DFT results

[PBEsol on rescaled r2SCAN geometries] TaN (tantalum nitride) (space group P-62m), B in an interstitial position, another low-energy configuration, substitutional B on the N sublattice with the ejected N left off-lattice, B with 5 Ta and 1 N neighbors and 0.06 Å from the closest N site of the perfect crystal (remark: not checked against measurements): energy above the r2SCAN most stable configuration, 1-fold N-coordinated B with host N shifted from its lattice positions, ZPE not included = 0.09 eV
[r2SCAN+rVV10] a rearranged form of bare β-Si3N4(0001), after replacing 1.3 N per nm² by 3 Br each, 1.50 nm² cell (remark: a rebuilt layer, which a real surface needn't reach; from a provisional projection): avg. ICOHP (Si–N back bonds, intact), before modification, surface Si binding 1 added Br = -7.50 eV, mean ICOHP of the intact Si–N back bonds after modification, for surface Si bonded to 1 added Br = -7.89 eV
[HSE06] Si (silicon), Bi substitutional next to a Te substitutional, energetically preferred configuration in each charge state (remark: the pair may not be bound; a charge isn't stable at this strain): ΔEf at -2% biaxial strain in the (001) plane, lowest-energy defect orientation, q = +3, EF = E_VBM = 725 meV, ΔEf at +2% biaxial strain in the (001) plane, lowest-energy defect orientation, q = +3, EF = E_VBM = 52 meV
[HSE06 on r2SCAN geometries] non-crystalline In–Ga–Zn oxide with [In]:[Ga]:[Zn] = 1:4:1, O atom (bonded to 2 Ga and 2 Zn at 1.91 to 2.07 Å), defect-free, melt-quenched sample 5 (remark: such values missed their lab check; a learned potential made the glass): ¹⁷O quadrupolar coupling constant C_Q = 4.32 MHz
[HSE06] H interstitial near the Al2O3–Si(001) interface, 0.8 Å into the Si from interface 1, the upper (001) face of Si against Al2O3, bonded to 1 O at charge +1, bonded to 1 Si at charge -1 (remark: one site in one model; its depth differs with its charge): spin-only total magnetic moment of the supercell, charge state +1 = 0.00 Bohr magnetons, d(H–O), shortest bond of the H atom, q = +1 = 0.975 Å, intrinsic atomic orbital charge, H atom, q = +1 = 0.39 e
[PBEsol on HSE06 geometries] hafnon (hafnium silicate), Y at the Hf position, charge 0, spin 1/2, about C1 symmetry, nucleus: Si with 4 O at 1.60 to 1.66 Å, 1.66 Å from the atom with the most spin (remark: the defect's images may have set the spin's place): Voronoi spin population of the atom = -0.005 electrons
[ωB97M-V/SMD//B3LYP-D4] the aqueous oxidation of the Si-Si bond of SiHF-Si on an edge of a ten-atom cage cut from silicon and capped with H, as on a (100) face (a cluster model of silicon) by H2O2 with NH3, 3 further explicit waters, etchant at 1 mol/L, its parts already together, multistep oxidation (remark: this method missed its lab check; in ωB97M-V/SMD it lies below a neighboring minimum, so is no barrier from that side): Gibbs free energy of the first transition state (Si-O bond formation and H transfer) relative to the separated reactants at 25 °C = 20.8 kJ/mol
[r2SCAN+rVV10] clean Rh(100) surface after uptake of 10.5 Cl atoms/nm², surface unit cell of 1.15 nm² (remark: its electronic state is in doubt; r2SCAN+rVV10's magnetism here may be an artefact): q_Cl from Bader charge analysis, averaged over added Cl with 2 Rh in the first coordination shell = -0.41 e, mean length of the Cl-Rh bonds formed by added Cl with Rh coordination number 2 = 2.386 Å